Simulation summary

Q: What does transition-state theory on optB88-vdW//r2SCAN+rVV10 give for pentakis(dimethylamido)tantalum adsorbed on methylated a-SiO₂ (SiOCH model) with 2.8 Si-CH₃ and 1.4 OH per nm² (1.45 nm² cell, gas at 10 Pa) (remark: not checked against measurements; one patch of a glass that a learned potential made; the slab may have a lower form)?
A: The log10 θ_mol,eq (fractional, non-reactive) at 250 °C is -5.0.